Calculated properties

Compound	Space group	Method	Energy relative to the P-4m2 order with 22% unlike pairs [meV/atom]
orthorhombic ordered Al0.5Ga0.5P	#25	SevenNet-l3i5 (machine-learned potential)	-0.715